Computed values

Al₄NiTi (space group Amm2, No. 38), neutral C at an interstitial site (Cᵢ), cell size N_atoms = 36 / DFT-PBEsol / density of states within about 0.4 eV of the Fermi energy 0.466 states/eV per atom